compound  space group  system  theory  substitution energy [eV]
PbSnSeTe  #160  point defect Sb_{Sn}, 1 in 7  PET-OMAD-S (machine-learned potential)  0.71